Computed values

| compound | system | method | remark | result |
|---|---|---|---|---|
| clean (010) face of orthorhombic NiSi (Pnma, shortest axis b) | I atom (in I2Si; bonded to Si, and to Ni of the surface; one of 2 alike) of reacted SiI4 (split into I2Si (on Ni and Si) and 2 × I (on Ni and Si)), coverage 0.89 per nm² | r²SCAN ΔSCF on r²SCAN+rVV10 geometries | not checked against measurements; the thin slab distorts; the surface is metastable, as it has a lower form; other products may be lower | I 3d5/2 binding energy plus the adsorbate-free surface's work function minus the 3d5/2 binding energy of I bonded to Si in gaseous SiI4 -2.14 eV; I 3d5/2 initial-state shift vs. Si-bound I in SiI4(g), adsorbate-free surface work function added 0.35 eV; final-state component ΔE_final of the I 3d5/2 shift from I bonded to Si in SiI4 gas, after addition of the work function of the surface without adsorbate -2.49 eV |
| bare cubic TaN(100), distorted | I atom (in H2ISi; bonded to Si, and to Ta of the surface) of reacted SiH2I2 (split into H2ISi (on Ta) and I (on Ta)), coverage 0.65 per nm² | PBEsol ΔSCF on r²SCAN+rVV10 geometries | not checked against measurements; the thin slab distorts; the surface is metastable, as it has a lower form; the slab is probably too thin, so it may be 0.4 eV off; other products may be lower | I 3d5/2 binding energy plus the adsorbate-free surface's work function minus the 3d5/2 binding energy of I bonded to Si in gaseous SiH2I2 -2.86 eV |